Calculated properties

Crystal & Symmetry & System & Method & Remark & Result \\
\hline
monoclinic Ba2CaNbO6 & C2/m & - & hybrid DFT (HSE06) & - & density of states N(E) averaged over approximately E_F ± 0.2 eV 0.718 states/eV per atom \\
Rb2WOCl5 & I4mm & +1.5% uniaxial strain along [001] & BLYP & - & density of states N(E) averaged over approximately E_F ± 0.2 eV 0.439 states/eV per atom \\
2H-niobium diselenide & - & shear strain of +4.5% between the [1-100] and [0001] directions & HSE06+D3(BJ) & - & density of states N(E) averaged over approximately E_F ± 0.2 eV 0.728 states/eV per atom; strain-induced change in total energy 1.428 meV per atom; shearing stress 0.374 GPa \\
hexagonal magnesium stannide (Mg2Sn) & P63/mmc & lattice fixed to that of Mg2Ga & TM & doubtful & density of states N(E) averaged over approximately E_F ± 0.2 eV 0.364 states/eV per atom \\